DFT results

1. Sn$_{2}$PbGeSe$_{8}$ (space group P2/m): MS0 (remark: doubtful: it includes the strain energy of another functional's geometry) mixing energy relative to Sn$_{3}$GeSe$_{8}$ and Pb$_{3}$GeSe$_{8}$ in the P2/m structure 67.95 meV per atom